First-principles data

Within transition-state theory on r2SCAN+rVV10, tricarbonyl(trimethylenemethane)ruthenium adsorbed on (001)-oriented monoclinic HfO₂ with an aminated surface of 3.8 NH₂ bridges and 3.8 OH bridges per nm² (surface cell area 1.06 nm², p = 10 Pa) (remark: not checked against measurements; a lower, reacted state exists; the slab has a lower form) is found to have a log10 of the fractional coverage of physisorbed or chemisorbed intact molecules in equilibrium with the gas at 250 °C, not counting reactions of -7.6.
Bis(ethylcyclopentadienyl)ruthenium adsorbed on a full inhibitor layer of (dimethylamino)dimethyl(octyl)silane (bound by SiMe2(nOct)(NMe2) → SiC12H28N* + ½ H2; 1.1 per nm²), less one molecule per cell, on clean TiN(100) (surface cell area 1.78 nm², p = 10 Pa) was studied in transition-state theory on rev-vdW-DF2//r2SCAN+rVV10 (remark: not checked against measurements; its electronic state is in doubt; with estimated vibrations), where its log10 of the fractional coverage of physisorbed or chemisorbed intact molecules in equilibrium with the gas at 250 °C, not counting reactions equals -4.7.
Triisobutylaluminium adsorbed on a full inhibitor layer of butanethiol (bound by BuSH → C4H9S* + ½ H2; 5.7 per nm²) on clean Ru(0001) (surface cell area 1.57 nm², p = 10 Pa) was studied in transition-state theory on rev-vdW-DF2//r2SCAN+rVV10 (remark: not checked against measurements; with estimated vibrations), where its log10 of the fractional coverage of physisorbed or chemisorbed intact molecules in equilibrium with the gas at 250 °C, not counting reactions equals -10.4.
Within transition-state theory on ωB97M-V//r2SCAN+rVV10, MoO2Cl2 adsorbed on a full inhibitor layer of phenylphosphonic acid (bound by PhPO3H2 + OH* → PC6H6O3* + H2O; 3.4 per nm²), less one molecule per cell, on amorphous SiO₂ with 4.1 OH per 100 Å² of surface (surface cell area 1.45 nm², p = 10 Pa) (remark: not checked against measurements; one patch of a glass that a learned potential made; the slab has a lower form; with estimated vibrations) is found to have a log10 of the fractional coverage of physisorbed or chemisorbed intact molecules in equilibrium with the gas at 400 °C, not counting reactions of -3.0.
Within transition-state theory on r2SCAN+rVV10, tricarbonyl(trimethylenemethane)ruthenium adsorbed on a full inhibitor layer of pyridine (bound by pyridine → pyridine*; 1.9 per nm²), less one molecule per cell, on disordered RuO₂ layer on Ru(0001), with 3.8 OH per nm² (a model of ruthenium's native oxide) (surface cell area 1.57 nm², p = 10 Pa) (remark: not checked against measurements; one patch of a glass that a learned potential made; with estimated vibrations) is found to have a log10 of the fractional coverage of physisorbed or chemisorbed intact molecules in equilibrium with the gas at 250 °C, not counting reactions of -1.7.
Within transition-state theory on HSE06-D3(BJ)//r2SCAN+rVV10, bis(1-dimethylamino-2-propoxo)nickel adsorbed on amorphous Si₃N₄, surface groups: 4.3 NH₂/nm² + 4.3 NH/nm² (surface cell area 2.33 nm², p = 10 Pa) (remark: not checked against measurements; a lower, reacted state exists; one patch of a glass that a learned potential made; the slab has a lower form) is found to have a log10 of the fractional coverage of physisorbed or chemisorbed intact molecules in equilibrium with the gas at 250 °C, not counting reactions of -3.1.
Within transition-state theory on r2SCAN+rVV10, bis(ethylcyclopentadienyl)ruthenium adsorbed on a full inhibitor layer of butylphosphonic acid (bound by BuPO3H2 → PC4H10O3* + H*; 2.8 per nm²) on wurtzite CoO(0001) with 5.7 bridging OH per nm² (a model of cobalt's native oxide) (1.40 nm² cell, gas at 10 Pa) (remark: not checked against measurements; with estimated vibrations) is found to have a log10 of the fractional coverage of physisorbed or chemisorbed intact molecules in equilibrium with the gas at 250 °C, not counting reactions of -5.7.
Within transition-state theory on rev-vdW-DF2//r2SCAN+rVV10, H2O adsorbed on a full inhibitor layer of thiophene (bound by thiophene → C4H3S* + ½ H2; 4.7 per nm²) on clean Cu(111) (surface cell area 1.48 nm², p = 10 Pa) (remark: r2SCAN+rVV10 missed its lab check on layers' densities and losses; includes a rearrangement of the surface; the reference surface relaxed to a lower form) is found to have a log10 of the fractional coverage of physisorbed or chemisorbed intact molecules in equilibrium with the gas at 250 °C, not counting reactions of -9.0.
H2 adsorbed on hydroxylated monoclinic ZrO2(-111), with 4.5 bridging OH per nm², carrying the product of Ru(dmbd)(CO)3 → Ru(dmbd)(CO)2* + CO (surface cell area 1.33 nm², p = 10 Pa) was studied in transition-state theory on ωB97M-V//r2SCAN+rVV10 (remark: not checked against measurements), where its log10 of the fractional coverage of physisorbed or chemisorbed intact molecules in equilibrium with the gas at 250 °C, not counting reactions equals -7.6.
Within transition-state theory on r2SCAN+rVV10, bis(ethylcyclopentadienyl)ruthenium adsorbed on a full inhibitor layer of butanethiol (bound by BuSH + OH* → C4H9S* + H2O; 4.1 per nm²), less one molecule per cell, on Mo native oxide, modeled as a-MoO₃ with 4.1 OH/nm² (surface cell area 1.46 nm², p = 10 Pa) (remark: not checked against measurements; one patch of a glass that a learned potential made; with estimated vibrations) is found to have a log10 of the fractional coverage of physisorbed or chemisorbed intact molecules in equilibrium with the gas at 250 °C, not counting reactions of -5.6.
Within transition-state theory on rev-vdW-DF2//r2SCAN+rVV10, pentakis(dimethylamido)tantalum adsorbed on a full inhibitor layer of butanethiol (bound by BuSH → C4H9S* + ½ H2; 6.1 per nm²), less one molecule per cell, on clean W(110) (surface cell area 1.48 nm², p = 10 Pa) (remark: not checked against measurements; the reference layer relaxed to a lower form; with estimated vibrations) is found to have a log10 of the fractional coverage of physisorbed or chemisorbed intact molecules in equilibrium with the gas at 250 °C, not counting reactions of -11.0.
Within transition-state theory on rev-vdW-DF2//r2SCAN+rVV10, TiCl4 adsorbed on a full inhibitor layer of (dimethylamino)trimethylsilane (bound by SiMe3(NMe2) + H* → SiC3H9* + C2H7N; 3.4 per nm²), less one molecule per cell, on amorphous TiO₂ with 4.1 OH per 100 Å² of surface (surface cell area 1.46 nm², p = 10 Pa) (remark: not checked against measurements; it binds more strongly between the inhibitors; one patch of a glass that a learned potential made; rates may be too high at low temperature; with estimated vibrations) is found to have a log10 of the fractional coverage of physisorbed or chemisorbed intact molecules in equilibrium with the gas at 250 °C, not counting reactions of -7.2.
Within transition-state theory on rev-vdW-DF2//r2SCAN+rVV10, tricarbonyl(trimethylenemethane)ruthenium adsorbed on a full inhibitor layer of (dimethylamino)trimethylsilane (bound by SiMe3(NMe2) + H* → SiC3H9* + C2H7N; 3.4 per nm²) on Si(100)-(2×1), with one OH and one H on each dimer, and every OH on the same side of the row (1.18 nm² cell, gas at 10 Pa) (remark: not checked against measurements; with estimated vibrations) is found to have a log10 of the fractional coverage of physisorbed or chemisorbed intact molecules in equilibrium with the gas at 250 °C, not counting reactions of -11.2.
Within transition-state theory on ωB97M-V//r2SCAN+rVV10, tricarbonyl(trimethylenemethane)ruthenium adsorbed on a full inhibitor layer of aniline (bound by aniline + OH* → C6H6N* + H2O; 3.3 per nm²) on hydroxyl-covered hexagonal La₂O₃(0001) (OH coverage 10.0 nm⁻²) (surface cell area 1.20 nm², p = 10 Pa) (remark: not checked against measurements; the slab has a lower form; the surface has many forms, and lower ones may exist; with estimated vibrations) is found to have a log10 of the fractional coverage of physisorbed or chemisorbed intact molecules in equilibrium with the gas at 250 °C, not counting reactions of -7.0.
(2,4-dimethylpentadienyl)(ethylcyclopentadienyl)ruthenium adsorbed on native oxide of tungsten, modeled as amorphous WO₃ with 4.1 OH per nm² (surface cell area 1.46 nm², p = 10 Pa) was studied in transition-state theory on HSE06-D3(BJ)//r2SCAN+rVV10 (remark: not checked against measurements; one patch of a glass that a learned potential made), where its log10 of the fractional coverage of physisorbed or chemisorbed intact molecules in equilibrium with the gas at 250 °C, not counting reactions equals -4.1.
Tetrakis(dimethylamido)hafnium adsorbed on a full inhibitor layer of butanethiol (bound by BuSH → C4H9S* + ½ H2; 5.0 per nm²), less one molecule per cell, on Mo(110), with half a layer of O in threefold hollows (2×1) (1.82 nm² cell, gas at 10 Pa) was studied in transition-state theory on rev-vdW-DF2//r2SCAN+rVV10 (remark: not checked against measurements; the reference layer relaxed to a lower form; with estimated vibrations), where its log10 of the fractional coverage of physisorbed or chemisorbed intact molecules in equilibrium with the gas at 250 °C, not counting reactions equals -10.2.